Calculated properties

## bare (001) face of TiSi2 in the C54 structure (Strukturbericht notation), reaction C3H9Si* + H2O → C3H10OSi + H* at a full inhibitor layer of (dimethylamino)trimethylsilane (bound by SiMe3(NMe2) → SiC3H9* + C2H6N*; 1.3 per nm²), 1.57 nm² cell, gas at 10 Pa
transition-state theory on optB88-vdW//r²SCAN+rVV10 results
remark: r2SCAN+rVV10 missed its lab check on layers' densities and losses; a higher saddle may lie on the way; the slab has a lower form
log10 of the site-normalised net rate (s⁻¹) at 150 °C, parallel reactions not considered: 3.1
log10 of the site-normalised net rate (s⁻¹) at 250 °C, parallel reactions not considered: 2.6
log10 of the site-normalised net rate (s⁻¹) at 350 °C, parallel reactions not considered: 2.3
log10 of the site-normalised net rate (s⁻¹) at 450 °C, parallel reactions not considered: 2.1

## bare Pt(111), reaction [C5H6O2]H* + Hf(NMe2)4 → [C5H6O2]Hf(NMe2)3* + HNMe2 (Hf(NMe2)4 = tetrakis(dimethylamido)hafnium) at a full inhibitor layer of acetylacetone (enol) (bound by Hacac → C5H7O2* + ½ H2; 2.4 per nm²), 1.67 nm² cell, gas at 10 Pa
transition-state theory on optB88-vdW//r²SCAN+rVV10 results
remark: not checked against measurements; with estimated vibrations
kB T² d ln k/dT for the reaction from the adsorbed state at 250 °C: 0.14 eV
log10 of the surface reaction rate constant relative to the adsorbed state, k in s⁻¹, T = 250 °C: 11.7
log10 of the rate constant of the reverse reaction in s⁻¹ at 250 °C: -1.6
Arrhenius-form activation energy for release of the gaseous product from the surface at 250 °C: 0.78 eV
log10(k_des/s⁻¹) of the gaseous product at 250 °C: 10.0
lg of the reactive collision probability at the surface at 250 °C: -1.2

## fcc Cu(110) roughened by a two-layer-high mound of about one monolayer of its own atoms, 108 Å² surface cell
DFT-r2SCAN results
remark: not checked against measurements
k∥-conserving fraction of electron reflection: 0.31
fraction of electrons undergoing interband reflection: 0.00

## pristine RuAl(110), Cl atom (bonded to Si; one of 2 alike) of intact adsorbed SiCl2, coverage 1.00 per nm²
RPBE ΔSCF on r²SCAN+rVV10 geometries results
remark: not checked against measurements; at best metastable, as a reacted form is lower
Cl 2p3/2 binding energy shift relative to Cl bonded to Si in gas-phase SiCl2 (work function of the adsorbate-free surface added): -3.02 eV